Calculated properties

At the r²SCAN level, orthorhombic CuNi2AuIn2 in Cmmm, No. 65 (under uniaxial strain of +1.5% in the [001] direction) shows a longest distance from Au to its first shell of neighbours of 3.572 Å and a mean transverse strain of -0.335 %.

At the PET-OMat-S (machine-learned potential) level, tetragonal CrIr4Rh2Pd in P-4m2, No. 115 (remark: without LO-TO splitting) shows a highest zone-center phonon of 230 cm-1.

According to OFR2, tetragonal CrAg5P in P4/mmm, No. 123 (remark: not the ground state) has a magnetic moment of 0.64 μB/atom.

According to optB88-vdW, Y6ScInN8 in C2/m has a hole mass (harmonic mean over directions) of 0.515 m_e.

According to MS-PBEl, monoclinic H4MnO2F2 in C2/m, No. 12 (cell parameters taken from H4CuO2F2) has a magnetic moment of 0.56 μB/atom.

According to PBEsol, Hf2ZrGeSe8 in Cmmm has a formation energy of -0.86 eV/atom.

At the r²SCAN level, tetragonal CuTl5 in P4/mmm, No. 123 shows a density of 11.41 g/cm³, a mean distance to the nearest neighbour of 3.142 Å, a lattice constant a of 3.364 Å, a lattice constant c of 13.96 Å and a mean distance from the Tl site to its first shell of neighbours of 3.388 Å.

At the r2SCANh level, triclinic AuFeFBr3 in P1, No. 1 shows a theoretical band gap of 1.87 eV.